Calculated properties

- MgNi2Cu3 (R-3m): LDA density of states within about 0.4 eV of the Fermi level 0.650 states/eV per atom
- MgLaSn (I4/mmm), (100) surface, 9.1 Å film: LDA (remark: doubtful: it includes the strain energy of another functional's geometry) surface energy 1.15 J/m2
- GaAl5PAs5 (Pmm2, orthorhombic), neutral Al_As (site 2 of 5), 24-site supercell: HSE06 theoretical widest gap near the Fermi level 0.401 eV, theoretical gap between filled and empty levels 0.000 eV
- Rh2PdPtO4 (P2/m, monoclinic): WC density of states within about 0.4 eV of the Fermi level 0.252 states/eV per atom